Calculated properties

1. N2Sc4Se3 in C2/m: DFT-r2SCAN electron effective mass 0.78 m_e
2. Cl6HgMnNa2 in R3: rMS-RPBEl electron effective mass 0.56 m_e